Computed values

formula & symmetry & functional & result \\
\hline
MgHfO$_{3}$ & R3c, #161 & r2SCAN & average QTAIM atomic volume of Mg 4.7 Å^3; average QTAIM atomic volume of Hf 10.1 Å^3; average QTAIM atomic volume of O 14.0 Å^3 \\
Y5PSe4 & I4/mmm & r2SCAN & number of electrons in occupied 4d states per Y atom 2.1; number of electrons in occupied 3p states per P atom 4.0; occupied P 3p band centre relative to E$_{F}$ -3.49 eV; number of electrons in occupied 4p states per Se atom 4.6; occupied Se 4p band centre relative to E$_{F}$ -5.13 eV \\